First-principles data

A pair made of a native Si interstitial and a substitutional In impurity in diamond cubic elemental silicon [#227] (charge 0, spin 1/2, about Cs symmetry, nucleus: Si with 4 Si at 2.35 to 2.37 Å, 2.8 Å from the atom with the most spin) was studied in r²SCAN on HSE06 geometries (remark: probably depends on the cell's size), where its net spin within the atom's Voronoi cell equals 0.010 electrons.